Computed values

B1 GeC by PBE+D3(BJ) → formation energy 1.14 eV per atom
Sn2GeTe3 (space group P-3m1), +2% biaxial strain in the (11-20) plane, other dimensions held by PET-MAD-S 1.6 (machine-learned potential) → energy relative to the unstrained cell 6.978 meV/atom, mean in-plane stress, positive in tension 1.761 GPa
CaVCrO4 (space group Imma) by PBEsol → calculated band gap 0.00 eV
Al4ZrC4 (space group P-3m1), +3% shear strain between [11-20] and [0001] by PBE → density of states within about 0.4 eV of the Fermi level 0.120 states/eV per atom, energy relative to the unstrained cell 3.787 meV/atom, shear stress 3.417 GPa